When LiAg<sub>3</sub>ZrSe<sub>4</sub> (space group P-43m, cubic) is calculated with TM, the calculated smallest direct gap is 1.622 eV.

We ran r2SCAN meta-GGA on NaLiHfF6 (space group P312) and found that its calculated smallest direct gap is 8.533 eV.

When ZrAgIn (space group F-43m, cubic) is calculated with HSEsol (remark: doubtful: the gap is so narrow that the bands may be crossed or inverted), the calculated smallest direct gap is 0.251 eV.

When Ti<sub>2</sub>Pt<sub>2</sub>GeSi (space group R3m, rhombohedral) is calculated with GW (G₀W₀@r2SCAN), the calculated smallest direct gap is 1.806 eV.